DFT results

Nb4Cr3Ru (Pmmm); DFT (r2SCAN); net magnetization: 0.19 Bohr magnetons per atom
PdPuI6 (C2/m); r2SCAN+rVV10; net magnetization: 0.00 Bohr magnetons per atom
Sr3Ca4Ag (P4/mmm); DFT (r2SCAN); net magnetization: 0.00 Bohr magnetons per atom
Ti6InSn (Pm-3); DFT (r2SCAN); net magnetization: 0.87 Bohr magnetons per atom
EuFeOsP2 (I-4m2); DFT (r2SCAN); net magnetization: 0.00 Bohr magnetons per atom
Hf2ZrPd3 (Cmmm); DFT (r2SCAN); net magnetization: 0.00 Bohr magnetons per atom
CrHfNbO6 (P42nm); r2SCAN+U; net magnetization: 0.00 Bohr magnetons per atom
LaFe9Al2 (P4/mbm); DFT (r2SCAN); net magnetization: 0.00 Bohr magnetons per atom